Simulation summary

| formula | symmetry | method | result |
|---|---|---|---|
| Ga2SnO4 | Ama2 | HSE06 | calculated energy band gap 4.16 eV |
| Ba2HfTiO6 | Fm-3m | r2SCAN | formation energy per atom -3.53 eV atom⁻¹ |